DFT results

| crystal | case | method | remark | Si 2p binding-energy shift from the defect-free crystal in the initial-state approximation (average of 2 atoms 3.9 Å from the defect center) [eV] | initial-state Si 2p core-level binding energy shift relative to the pristine crystal for an atom 4.7 Å from the defect center [eV] | initial-state Si 2p core-level binding energy shift relative to the pristine crystal for an atom 4.8 Å from the defect center [eV] | initial-state Si 2p core-level binding energy shift relative to the pristine crystal for an atom 5.0 Å from the defect center [eV] |
|---|---|---|---|---|---|---|---|
| Si | Pt–O complex (Pt_Si–O_i), charge 0 | DFT-r2SCAN | such values missed their lab check; one k-point can split like atoms by about 0.3 eV; the frozen core may make Si's shifts 10 to 20% too large | 0.08 | -0.13 | -0.06 | 0.03 |